GaAs(110) with 1 ML OH atop surface Ga and 1 ML H atop surface As (one per site), band of the O-H stretch of OH bonded to Ga (2 modes per cell) at the reacting site after the step O-H* + MoO2Cl2 → O-MoO2Cl* + HCl, computational cell 1.4 nm² in area
functional: r²SCAN+rVV10
remark: the product may have lower forms
mean bond length ⟨r⟩ of the stretching bonds: 0.964 Å
longitudinal Cartesian force constant between the bonded atoms: 49.4 eV/Å²

clean Rh(111), band of the C-C stretch of CH bonded to two C and Rh (mixed with the bend of CH bonded to two C and Rh; the higher in wavenumber of 2 such; 2 modes per cell) at the reacting site before the step C5H5* + H* → CpH (earlier: CpH dissociates at a bond to H), computational cell 1.0 nm² in area
functional: r²SCAN+rVV10
mean bond length ⟨r⟩ of the stretching bonds: 1.458 Å
longitudinal Cartesian force constant between the bonded atoms: 22.9 eV/Å²
relative contribution of the named vibration to the band: 58 %

a-SiO2 (4.1 OH/nm²), band of the Si-O stretch of OH bonded to Hf and Si (mixed with the torsion of OH bonded to Si; 2 modes per cell) at the reacting site before the step O-H* + O-Hf(OH)3* → (O)2Hf(OH)2* + H2O (earlier: HfCl4 binds at O-H and loses Cl as HCl, then H2O replaces the grafted group's Cl with OH, releasing HCl (three times)), computational cell 1.5 nm² in area
functional: r²SCAN+rVV10
remark: one small patch, and a learned potential made the glass
mean bond length ⟨r⟩ of the stretching bonds: 1.643 Å
longitudinal Cartesian force constant between the bonded atoms: 23.2 eV/Å²
relative contribution of the named vibration to the band: 43 %

hydroxylated monoclinic HfO2(001) (bridging OH density 7.6 nm⁻²), band of the antisymmetric Hf-O stretch of O bonded to three Hf (mixed with the symmetric Hf-O stretch of OH bonded to two Hf; the 3rd highest in wavenumber of 3 such; one mode per cell) at the reacting site after the step O-H* + HfCl4 → O-HfCl3* + HCl, computational cell 1.1 nm² in area
functional: r²SCAN+rVV10
remark: the product may have lower forms
mean bond length ⟨r⟩ of the stretching bonds: 2.089 Å
longitudinal Cartesian force constant between the bonded atoms: 6.3 eV/Å²